Computed values

Task: estimate the DFT (r2SCAN) result for KRbH2F4 (I422) (at 4 GPa) (remark: without LO-TO splitting).
Answer: highest optical phonon frequency at Γ 1458 cm-1

Q: What does PET-OMat-S (machine-learned potential) give for LiIrBi$_{2}$O$_{6}$ (No. 146) (-2.4% biaxial strain in the (11-20) plane) (remark: without LO-TO splitting)?
A: The highest optical phonon frequency at Γ is 614 cm-1.